Q: What does PBEsol ΔSCF on r²SCAN geometries give for the Te_Si–S_Si center in diamond cubic Si (charge +2, atom: Si with 1 S at 2.28 Å and 3 Si at 2.33 to 2.37 Å, 2.3 Å from the defect) (remark: such values missed their lab check; one k-point can split like atoms by about 0.3 eV; the frozen core may make Si's shifts 10 to 20% too large; less sure, as charge may have moved towards the hole)?
A: The change in silicon 2p binding energy from its perfect-crystal value is 1.27 eV.

Q: What does CCSD(T) with measured sublimation enthalpies and rev-vdW-DF2's formation energy of the solid give for the reaction Ta(CH3)3Cl2(g) + Si2Cl6(g) + 11/2 H2(g) → TaSi2(s) + 3 CH4(g) + 8 HCl(g)?
A: The 298 K reaction enthalpy is 1.64 eV.

Task: estimate the r²SCAN-D4//PBE0-D3(BJ) result for the gas-phase reaction BH2(NiPr2) → BH2 + NiPr2 (remark: not checked against measurements).
Answer: ΔH_diss(298 K) of the bond 513.4 kJ/mol

Q: What does transition-state theory on HSE06-D3(BJ)//r²SCAN+rVV10 give for the reaction O-H* + Ru(EtCp)2 → O-Ru(EtCp)* + EtCpH (Ru(EtCp)2 = bis(ethylcyclopentadienyl)ruthenium) on Cu2O(100) with 5.6×10¹⁴ cm⁻² bridging OH (copper native oxide model) (10 Pa gas pressure, 1.43 nm² cell) (remark: r2SCAN+rVV10 missed its lab check on sticking probabilities; with estimated vibrations)?
A: The base-10 logarithm of the unimolecular rate constant from the adsorbed state in s⁻¹ at 250 °C is -9.9.

Q: What does DD-RSH-CAM give for a C_O center in MgO (magnesium oxide) (Fm-3m, No. 225)?
A: The PL FWHM (300 K, electron capture, initial charge +1) is 0.79 eV.

Q: What does PBEsol on HSE06 geometries give for interstitial Si in α-quartz SiO2 (P3221) (charge +1, spin 1/2, about C1 symmetry, nucleus: Si with 2 O at 1.61 to 1.85 Å and 1 Si at 2.30 Å, part of the defect and with the most spin) (remark: the state is in doubt; the isotropic part lacks core polarization)?
A: The isotropic HFCC of ²⁹Si is -621 MHz and the anisotropic ²⁹Si hyperfine constant b (A∥ = a + 2b) is -69.7 MHz.

Task: estimate the RPBE//rev-vdW-DF2 result for OH* dissociation to H* and O* on the Al/Rh-terminated RhAl(110) surface (remark: not checked against measurements).
Answer: ΔrE for separately adsorbed species -0.31 eV

Task: estimate the DD-PBE0 on HSE06 geometries result for the N_O–Al_Zn center in InGaZnO4 (indium gallium zinc oxide) (P2/m, No. 10) (Ga and Zn ordered in rows, charge +1, spin 1/2, on the O site with 2 Ga and 2 Zn at a mean 2.03 Å, about Cs symmetry, nucleus: Zn with 4 O at 1.93 to 2.03 Å, 2.55 Å from the atom with the most spin).
Answer: CQ(⁶⁷Zn) 8.99 MHz and Voronoi spin population of the atom 0.015 electrons

Task: estimate the harmonic transition-state theory on rev-vdW-DF2 result for CH3OH* → CH3* + OH* on Mo(110) precovered with 10.7 F atoms/nm² (1.12 nm² surface supercell) (remark: this method missed its lab check on clean surfaces' barriers; the layer has a lower arrangement that the search missed; counts from the reactant's rearranged layer; the top may be too high, as its layer is in a higher form than the reactant's; any barrier to entering the layer is left out).
Answer: decadic logarithm of the reactive sticking coefficient at 300 °C in the absence of blocking by the layer -4.2

Task: estimate the ωB97M-V//ωB97X-D3(BJ) result for cleavage of free CrOF⁺ into CrO and F with the charge retained on the F fragment (remark: not checked against measurements).
Answer: 0 K dissociation energy 13.63 eV

Q: What does PBE0-D3(BJ)//ωB97X-D3(BJ) give for the gas-phase dissociative ionization e⁻ + Mo(MeCp)(CO)2(NO) → Mo(MeCp)(CO)2⁺ + NO + 2 e⁻ (remark: not checked against measurements; a ground state's spin is unsure)?
A: The thermochemical threshold Eth(0 K) is 10.26 eV.

Task: estimate the PBE0-D3(BJ)//ωB97X-D3(BJ) result for the unimolecular decomposition of Re(O)H(g) to ReH(g) and O(g) (remark: not checked against measurements; includes a large, rough spin-orbit shift; a ground state's spin is unsure).
Answer: bond dissociation energy at 0 K 6.32 eV

Q: What does ωB97M-V//ωB97X-D3(BJ) give for the electron-induced loss of a singly charged fluorine cation from gas-phase TiF4(C2H4) leaving neutral TiF3(C2H4) and 2 free electrons (remark: not checked against measurements)?
A: The thermochemical threshold Eth(0 K) is 22.58 eV.

Q: What does PBEsol give for wurtzite AlN with Li on 8.33% of the cation sites and Ta on 8.33% of the cation sites (stress-free, one quasi-random Al40Li4Ta4N48 cell) (remark: not checked against measurements)?
A: The lattice parameter a is 3.173 angstrom and the lattice constant c is 4.947 angstrom.

Task: estimate the DD-RSH-CAM result for a Co_Si center in sinoite (Si2ON2).
Answer: shortest Co–O separation, defect charge +3 1.72 angstrom, distance of the Co atom from the lattice site, charge +3 1.03 angstrom, shortest Co–O separation, defect charge +2 1.69 angstrom, distance of the Co atom from the lattice site, charge +2 0.26 angstrom, shortest Co–O separation, defect charge +1 1.72 angstrom and distance of the Co atom from the lattice site, charge +1 0.27 angstrom

Task: estimate the r²SCAN + T-matrix and Boltzmann transport result for F on C's site in 4H-SiC (P63mc) (4H polytype, hexagonal (h) C site, charge +3, no free-carrier scattering, 1e20 defects/cm³, averaged over directions) (remark: this method missed its lab check on dopants that give free carriers; the defect's scattering is probably a little low; rough, as a distortion around the defect is nearly unstable).
Answer: lattice thermal conductivity at 300 K with defect scattering from force-constant changes only 183 W/(m K)

Q: What does RPBE ΔSCF on r²SCAN+rVV10 geometries give for an N atom (bonded to 2 C and Sn) of intact adsorbed Sn(NMe2)4 on bare (110) face of NiAl (coverage 1.08 × 10¹⁴ cm⁻²) (remark: not checked against measurements; partly dissociated, with a bond stretched by over 18%; the hole is probably overscreened in this small cell; a charge-transfer final state, so the main line may lie higher)?
A: The N 1s core-electron binding energy shift (ΔCEBE) relative to N attached to 2 C and one Sn in gaseous TDMASn, corrected by adding the work function of the surface without adsorbates is -0.61 eV.

Q: What does r²SCAN with HSE06 band edges give for a Cu_Zr center in HfZrO4 (hafnium zirconium oxide) (P21, No. 4) (ordered phase of the alloy) (remark: less sure for a partly filled d or f shell; the carriers may be the host's own; a charge may not be stable; the host's gap may be too narrow; this method missed its lab check)?
A: The (3+/2+) level relative to the valence band maximum is 0.52 eV, the (3+/2+) level's depth below the conduction band minimum is 5.18 eV, the (2+/+) level relative to the valence band maximum is 0.65 eV and the (2+/+) level's depth below the conduction band minimum is 5.06 eV.

Q: What does PBE0-D3(BJ)//ωB97X-D3(BJ) give for gaseous RuCl(CO)⁻ (triplet, anion of: carbonylchlororuthenium) (remark: the singlet is spin-contaminated, so the true gap is probably about twice this)?
A: The E(singlet) − E(triplet) is 0.35 eV.

Q: What does r²SCAN with HSE06 band edges give for Ge on Mg's site in rutile MgF2 (P42/mnm) (remark: the host's gap may be too narrow)?
A: The (0/-) level relative to the valence band maximum is 8.86 eV and the (0/-) level's depth below the conduction band minimum is 0.61 eV.

Q: What does r²SCAN give for an In atom (with a share of the trapped electrons; neighbours O at 2.10, 2.25, 2.33 and 2.40 Å; nearest metal In at 2.82 Å; 2.94 Å from the defect) at interstitial H (charge -1; as a hydroxyl; nearest metals In at 2.6 Å, In at 2.7 Å, In at 2.9 Å, In at 2.9 Å and Ga at 3.2 Å) in amorphous multicomponent oxide with In, Ga and Zn cations in a mole ratio of 3:2:1 (remark: a learned potential made the glass; it may ionize in a larger cell; metals trap two of the electrons, and in HSE06 such forms are almost never as stable as charge +1)?
A: The number of s electrons gained within the atom's sphere on introducing the defect is 0.17.

Task: estimate the HISS result for an N dangling bond bonded to three Ga, close to the interface of Si3N4 on polar GaN faces (within the GaN layer, 1.0 Å from interface 2, where its N-polar (000-1) surface meets Si3N4, EF at the GaN VB edge, molecular H2 reference state) (remark: one site in one model; a nearby site is lower; a lower state of another sort isn't counted; not checked against measurements).
Answer: defect formation energy with the hydrogen-passivated site as the starting structure, charge 0 2.11 eV

Task: estimate the r²SCAN result for LaIrP (lanthanum iridium phosphide) (I41md, No. 109) (geometry optimized at the r²SCAN level).
Answer: ρλ along the a axis at constant λ 17.6 ×10⁻¹⁶ Ω m², resistivity–mean free path product for transport along c, constant-λ approximation 24.5 ×10⁻¹⁶ Ω m² and product of bulk resistivity and electron mean free path ρ0λ (constant λ, conductivity averaged over directions) 19.5 ×10⁻¹⁶ Ω m²

Task: estimate the r²SCAN+rVV10 result for the reaction Al(HCOO)* + 2 F* → Al vacancy + AlF2(HCOO)(g) at a top Al atom (originally bonded to 5 F) on five-coordinate site of α-AlF3(01-12) (surface unit cell of 1.92 nm²) (remark: not checked against measurements).
Answer: E_des(etch product) 6.46 eV